Calculated properties

crystal, space group, system, method, remark, WF [eV]
MoP, P6₃/mmc, "(101̄0)-oriented surface, 11.0 Å thick layer", DFT-PBEsol, -, 4.80
AuSbS₂, P4mm, "two-dimensional (2D) nanosheet, thickness of 3 layers", DFT (LDA), doubtful, 5.29
WSiGe, Pmmn, "(0 1 0)-oriented surface, 16.0 Å thick layer", DFT-PBE, -, 4.52
alpha-ZrSi, Pnma, "(001) surface, 10.6 Å film", r2SCAN+rVV10, -, 3.96
ordered Sc₀.₇₅In₀.₂₅N, R3̄m, "(112̄0)-oriented surface, 4.8 Å thick layer", DFT-PBEsol, -, 3.67
In₂Au, Fm3̄m, "(1 1 1)-oriented surface, 15.1 Å thick layer", DFT-r2SCAN, -, 4.16
SnNi₃, Pmmn, "(1 0 0)-oriented surface, 8.6 Å thick layer", DFT-r2SCAN, -, 4.78
CrMoC₂, P3̄m1, "(101̄0)-oriented surface, 4.9 Å thick layer", PBE+D2, doubtful, 4.55